First-principles data

[transition-state theory on r2SCAN+rVV10] amorphous HfO2 with 6.7 OH per nm², reaction [C4H9S]* + GaMe3 → Me* + [C4H9S]GaMe2 (GaMe3 = trimethylgallium) at a full inhibitor layer of butanethiol (bound by BuSH + OH* → C4H9S* + H2O; 3.3 per nm²), 1.19 nm² cell, gas at 10 Pa (remark: not checked against measurements; from a constrained structure, not a true saddle; one patch of a glass that a learned potential made; the products lie above the transition state; with estimated vibrations): log10 of the net rate per site in s⁻¹ at 150 °C, ignoring competing reactions = -5.7, log10 of the net rate per site in s⁻¹ at 250 °C, ignoring competing reactions = -5.2, log10 of the net rate per site in s⁻¹ at 350 °C, ignoring competing reactions = -4.8
[optB88-vdW//r2SCAN+rVV10] a-SiO2 with a surface OH coverage of 4.1 per nm², reaction O-[C3H9Si]* + TiI4 → O-TiI3* + [C3H9Si]I at a full inhibitor layer of (dimethylamino)trimethylsilane (bound by SiMe3(NMe2) + H* → SiC3H9* + C2H7N; 2.8 per nm²), less one molecule per cell,, 1.45 nm² cell (remark: not checked against measurements; one patch of a glass that a learned potential made; the slab has a lower form): saddle-point energy relative to the isolated reactants = 1.44 eV, E_a from the adsorbed state = 2.21 eV, reaction energy with the products still adsorbed, referenced to the separated reactants = -0.16 eV, reaction energy from the separated reactants to the separated products = 0.07 eV